Simulation summary

r²SCAN+rVV10 predicts that a surface Cu atom (bonded to H and 9 Cu, and to Si of the adsorbate; 0.1 Å above the adsorbate-free surface's top heavy atom; one of 2 alike) beside reacted Si2H6 (split into 2 × SiH3 (on Cu)) on bare Cu(111) (coverage 1.14 per nm²) (remark: other products may be lower) has a bond length Cu-H of 1.77 Å, a shortest bond length Cu-Cu of 2.48 Å, a longest bond length Cu-Cu of 2.59 Å and a bond length Cu-Si (to the adsorbate) of 2.39 Å.